Task: estimate the PBEsol result for LiTiRhGe (space group F-43m) (lattice parameters set to LiHfRhGe values).
Answer: ⟨d_NN⟩ 2.670 Å and ⟨d⟩ from the Ti site to its 8 NNs 2.670 Å